Calculated properties

monoclinic hafnium zirconium oxide (HfZrO4) in Pc, C_{i} migration, an ordered alloy, path: the lowest for long-range travel along one line, charge +4 by r2SCAN (remark: a rival form or path lies close; not checked against measurements) → migration barrier at a hydrostatic volume change of -1.5% 1.004 eV, migration barrier at a hydrostatic volume change of +1.5% 1.135 eV, migration barrier at -2% biaxial strain in the (001) plane 1.005 eV, migration barrier at +2% biaxial strain in the (001) plane 1.146 eV, migration barrier at -1% strain under uniaxial stress along [100] 1.043 eV, migration barrier at +1% strain under uniaxial stress along [100] 1.099 eV